DFT results

HSE06 run on NaCu2VSe4 in P-42m (remark: doubtful) finished: average electron effective mass = 2.77 m0
PBEsol run on Ti4NbW3Cu4 in P-1, P = 5 GPa finished: mean atomic volume = 14.1 Å³/atom
r2SCAN run on FeCoMnNi in P2/m, in the FeCoPtNi lattice finished: electronic DOS in a window of about ±0.2 eV centered on the Fermi energy = 0.798 states/eV per atom, avg. Fermi velocity vF = 3.049 10⁵ m/s, spin polarization near the Fermi level = -62.84 %, largest atomic spin magnetic moment = 3.594 μ_B
PET-OMAD-S (machine-learned potential) run on BeCu2GeSe4 in I-42m finished: formation energy = -0.36 eV atom⁻¹
rev-vdW-DF2 run on SbNO2F6 in Cmmm, P = 2 GPa finished: strong optical absorption onset E_onset at 10 μm⁻¹ = 4.175 eV, reflectance at 589 nm = 6.424 %, index of refraction at 589 nm = 1.679, optical extinction coefficient at a wavelength of 589 nm = 0.000, index of refraction at 193 nm = 1.917, optical extinction coefficient at a wavelength of 193 nm = 0.350
HSE06@PBE run on GeSb2Te4, sheet, +2% uniaxial strain along a shortest lattice vector finished: calculated bandgap energy = 0.58 eV
B3PW91 run on LaBiGeN2O2 in P3m1 finished: calculated minimum direct band gap = 3.122 eV
r2SCAN run on ordered PbS0.5Se0.5, sheet (remark: doubtful) finished: average electron effective mass = 0.16 m0